When the gas-phase reaction Mo(OtBu)4 → Mo(OtBu)3 + OtBu is calculated with ωB97M(2)//PBE0-D3(BJ) (remark: not checked against measurements; a ground state's spin is unsure), the BDE_298 is 345.5 kJ/mol.